Calculations on the loss of one F atom from adsorbed Al(CH3)3F to the Ru(0001) surface, leaving Al(CH3)3* and F* with rev-vdW-DF2 (remark: this method missed its lab check; a bond is so stretched that an adsorbate may be little more than its pieces; a pose with a barely broken bond is lower; no saddle was found on the path; further bonds break past the saddle; the top lies below the separated reactants or products) yield a forward barrier on the proposed reaction coordinate, measured from the adsorbed reactant of 1.19 eV.

Calculations on the reaction Rh(CH2CHCH2)(CO)2* → Rh(CH2CHCH2)(CO)* + CO* on Si-terminated MnP-type RhSi(011) (axes b < a < c) precovered with 12.6 H per nm² (1.58 nm² of surface per periodic cell) with optB88-vdW//rev-vdW-DF2 (remark: the same calculation in rev-vdW-DF2 missed its lab check on clean surfaces' barriers; the layer rearranges into a higher form than its reference, and a lower one may exist; the surface itself rearranges; no saddle was found on the path) yield a forward barrier on the proposed reaction coordinate, measured from the adsorbed reactant of 1.01 eV.

Calculations on the reaction AlH3(N(CH3)3)* → AlH3* + N(CH3)3* on Al-terminated Al3Ti(110) precovered with 3.6 CH3CH(CH3)O per nm² (1.4 nm² of surface per periodic cell) with rev-vdW-DF2 (remark: this method missed its lab check on clean surfaces' barriers; the layer rearranges into a higher form than its reference, and a lower one may exist; the barrier may be far too high, as the top wasn't joined to the reactant; no saddle, as the path falls straight to the products) yield a forward barrier on the proposed reaction coordinate, measured from the adsorbed reactant of 0.66 eV and an energy of the highest point on the proposed path relative to the gas-phase reactant of -0.13 eV.

With optB88-vdW//rev-vdW-DF2, we obtain for the surface reaction SiH2I2_ad → SiH2I_ad + I_ad on Si-terminated WSi2(112) (tetragonal phase) in the presence of 8.0 coadsorbed Cl per nm² (1.24 nm² of surface per periodic cell) (remark: the same calculation in rev-vdW-DF2 missed its lab check on clean surfaces' barriers; the surface itself rearranges; the layer rearranges into a lower form than its reference; the layer has a lower arrangement that the search missed; counts from the reactant's rearranged layer; the top may be too high, as its layer is in a higher form than the reactant's; may include a further rebuilding of the surface; no saddle, and the path may rise further) a forward barrier on the proposed reaction coordinate, measured from the adsorbed reactant of 2.63 eV.

With r2SCAN+rVV10//rev-vdW-DF2, we obtain for the reaction RuF5* → RuF4* + F* on Ru/Si-terminated CsCl-type RuSi(110) precovered with 10.3 H per nm² (0.97 nm² of surface per periodic cell) (remark: the same calculation in rev-vdW-DF2 missed its lab check on clean surfaces' barriers; the layer rearranges into a higher form than its reference, and a lower one may exist; it may split as it lands; the barrier may be far too high, as the path may not begin at the reactant's lowest pose; the barrier may be far too high, as the top wasn't joined to the reactant; no saddle, as the path falls straight to the products) a forward barrier on the proposed reaction coordinate, measured from the adsorbed reactant of 0.46 eV.

Calculations on the reaction cyclo[CH(SiI2)CHCHCHCH]* → (Cp)* + SiI2* on Si-terminated ZrSi2(021) (axes c < a < b) with rev-vdW-DF2 (remark: this method missed its lab check; the barrier may be far too high, as the top wasn't joined to the reactant; no saddle, as the path falls straight to the products) yield a forward barrier on the proposed reaction coordinate, measured from the adsorbed reactant of 0.26 eV.

With RPBE//rev-vdW-DF2, we obtain for Mo(CO)3* → Mo(CO)2* + CO* on the Mo/Si-terminated tetragonal MoSi2(110) surface (remark: no saddle, and the path may rise further) a forward barrier on the proposed reaction coordinate, measured from the adsorbed reactant of 0.45 eV.

Calculations on Ta(CH3O)5(NH2)* dissociation into Ta(CH3O)4(NH2)* + CH3O* on the nitrogen-terminated (10-11) surface of ε-TaN with RPBE//rev-vdW-DF2 (remark: an earlier saddle may be higher; no saddle was found on the path) yield a forward barrier on the proposed reaction coordinate, measured from the adsorbed reactant of 0.16 eV.

With optB88-vdW//rev-vdW-DF2, we obtain for the loss of one H atom from adsorbed SiHF2 to the Rh(100) surface, leaving SiF2* and H* (remark: the same calculation in rev-vdW-DF2 missed its lab check; no saddle was found on the path) a forward barrier on the proposed reaction coordinate, measured from the adsorbed reactant of 0.00 eV.

With rev-vdW-DF2, we obtain for Co(CO)3(NO)* → Co(CO)3* + NO* on N(CH3)2-precovered (2.6 nm⁻²) Co/Si-terminated CoSi(100) (1.17 nm² of surface per periodic cell) (remark: this method missed its lab check on clean surfaces' barriers; a pose with a barely broken bond is lower; an adsorbed state may be short-lived; it may split as it lands; the layer rearranges into a higher form than its reference, and a lower one may exist; no saddle, as the path falls straight to the products; the top lies below the separated reactants or products) a forward barrier on the proposed reaction coordinate, measured from the adsorbed reactant of -0.07 eV.

With r2SCAN+rVV10//rev-vdW-DF2, we obtain for Cp ligand loss, Al(CH3CH(CH2)CH3)2(C5H5)(ads) → Al(CH3CH(CH2)CH3)2(ads) + C5H5(ads), on the Al-terminated RuAl(100) surface (remark: the same calculation in rev-vdW-DF2 missed its lab check; an adsorbate's ring lies on the surface, and has nearly left its metal; no saddle, and the path may rise further) a forward barrier on the proposed reaction coordinate, measured from the adsorbed reactant of 0.19 eV.

With rev-vdW-DF2, we obtain for the loss of one H atom from adsorbed BHF2 to the Pt(111) surface, leaving BF2* and H* (remark: this method missed its lab check; no saddle was found on the path; the top lies below the separated reactants or products) a forward barrier on the proposed reaction coordinate, measured from the adsorbed reactant of -0.05 eV and an energy of the highest point on the proposed path relative to the gas-phase reactant of -0.14 eV.